First-principles data

Compound, Symmetry, Functional, "Absorption cross section per particle volume (C_abs/V) for a small sphere immersed in water, 400 to 700 nm [μm²/μm³]", "Absorption cross section per particle volume (C_abs/V) for a small sphere immersed in water, 700 to 1350 nm [μm²/μm³]"
Zr2GeAs3, P-4m2, r²SCAN, 10, 5.1
Ni5Si3, I4cm, r²SCAN, 18, 4.7